Task: estimate the rev-vdW-DF2 result for the band of the antisymmetric Ga-C stretch of CH3 bonded to Ga (one mode per cell) at the reacting site after the step O-SiMe3* + GaMe3 → O-GaMe2* + SiMe4 (earlier: SiMe3(NMe2) binds at O-H and loses NMe2 as HNMe2) on (101)-oriented alpha-cristobalite SiO2 with 4.9 Q3 Si-OH surface sites per nm² (1.6 nm² per periodic cell) (remark: such values missed their lab check in r2SCAN+rVV10; the product may have lower forms).
Answer: harmonic vibrational wavenumber ν̃ 599 1/cm